First-principles data

[HSE06 on r²SCAN+rVV10 geometries] antipolar orthorhombic (Pbca) HfO2 with In on 6.25% of the cation sites and compensating vacancies on 1.56% of the O sites, clamped to the polar phase's (111) plane at -2% biaxial strain, in its own lowest orientation, one quasi-random Hf30In2O63 cell (remark: not checked against measurements): computed bandgap energy (counting any defect levels) = 5.11 eV
[r²SCAN+rVV10] CaTiO₃ perovskite, 1 Ca replaced by K and 1 Ti replaced by Ta, 8 formula units, one quasi-random cell, stress-free, space group P1 (remark: not checked against measurements): computed bandgap energy = 2.72 eV
[HSE06 on r²SCAN+rVV10 geometries] Tb-doped Pbcn HfO₂ (6.25 cat.% Tb) with compensating O vacancies on 1.56% of O sites, stress-free, one quasi-random Hf30Tb2O63 cell (remark: not checked against measurements; 4f levels left out): computed bandgap energy (counting any defect levels) = 4.99 eV
[rev-vdW-DF2 with spin-orbit coupling] two-layer MgBr₂ with antiparallel alignment and atomic planes ordered AbC AcB from bottom to top, sites lettered from the bottom, anions in capitals (remark: not checked against measurements): computed bandgap energy = 4.36 eV
[HSE06 on r²SCAN+rVV10 geometries] O-deficient orthorhombic Pca2_1 Hf₀.₅Zr₀.₅O₂ with uncompensated vacancies on 3.12% of the O sites, (001) film at -2% biaxial strain, one quasi-random Hf16Zr16O62 cell, lowest unconstrained path found for polarization reversal in 32 formula units: computed bandgap energy (at the transition state) = 2.36 eV
[PBEsol with spin-orbit coupling] single quintuple layer of Al₂S₂Se in the α-In₂Se₃ type with S-Al-S-Al-Se atomic sheets from the bottom, relaxed from a polar start, fourfold metal below and sixfold above (remark: not checked against measurements): computed bandgap energy = 0.89 eV
[GGA-PBEsol] antipolar orthorhombic HfO₂ (space group Pbca) doped with Y on 6.25% of cation sites and compensating vacancies on 1.56% of O sites, dopants filling successive adjacent cation planes stacked along the polar-phase c axis, stress-free, Hf30Y2O63 cell (remark: not checked against measurements): computed bandgap energy (counting any defect levels) = 3.48 eV
[r²SCAN] La-doped, O-deficient tetragonal ZrO₂ (P42/nmc) with La on 12.5% of cation sites and compensating vacancies on 3.12% of O sites, clamped to the polar phase's (111) plane at 0% biaxial strain, in its own lowest orientation, one quasi-random Zr28La4O62 cell (remark: not checked against measurements): computed bandgap energy (counting any defect levels) = 4.34 eV
[optB86b-vdW] antiparallel bilayer of H-WTe2 on HfS2 in AbC AcA stacking, sites lettered from the bottom, anions in capitals, strained to a common lattice (remark: not checked against measurements; rough, as the gap is nearly or fully closed; a negative gap means that bands overlap): computed bandgap energy = -0.02 eV
[r²SCAN] Sc/V co-doped tetragonal HfO₂ (P42/nmc) with 9.38% Sc and 9.38% V on the cation sites, stress-free, one quasi-random Hf26Sc3V3O64 cell (remark: not checked against measurements; the tetragonal cell is distorted, and is tetragonal only on average): computed bandgap energy (counting any defect levels) = 2.40 eV
[HSE06 on r²SCAN+rVV10 geometries] wurtzite-structure GaN containing 25 at.% beryllium and 25 at.% tin relative to total cations, stress-free, one quasi-random Ga24Be12Sn12N48 cell, lowest unconstrained path found for polarization reversal in 48 formula units: computed bandgap energy (at the transition state) = 1.64 eV